Calculated properties

Q: What does harmonic transition-state theory on optB88-vdW//rev-vdW-DF2 give for the Langmuir–Hinshelwood step Al(CH3)3F* + RuOF3* → Al(CH3)2F* + RuO(CH3)F3* on Ru(0001) (remark: the same calculation in rev-vdW-DF2 missed its lab check on barriers; a bond is so stretched that an adsorbate may be little more than its pieces; a pose with a barely broken bond is lower; the barrier may be far too high, as the path may not begin at the reactant's lowest pose; the path may not begin at the reactant's pose; only an estimate, as no saddle converged; a reactant or product has no intact minimum)?
A: The log10(k_f/s⁻¹) at 200 °C, per site at unit coverages is -6.5, the log10(k_f/s⁻¹) at 300 °C, per site at unit coverages is -2.8 and the log10(k_f/s⁻¹) at 400 °C, per site at unit coverages is -0.3.

Task: estimate the harmonic transition-state theory on rev-vdW-DF2 result for the reaction SiF3CH3* → SiF2CH3* + F* on Mo(110) (remark: this method missed its lab check on barriers; DFT didn't follow the whole path).
Answer: base-10 logarithm of the forward reaction rate constant in s⁻¹ at 200 °C 8.2, base-10 logarithm of the forward reaction rate constant in s⁻¹ at 300 °C 8.7, base-10 logarithm of the forward reaction rate constant in s⁻¹ at 400 °C 9.0, 300 °C reverse rate constant per site at unit coverages, log10(k/s⁻¹) 3.3 and log10 of the reaction probability per incident gas molecule at 300 °C -4.2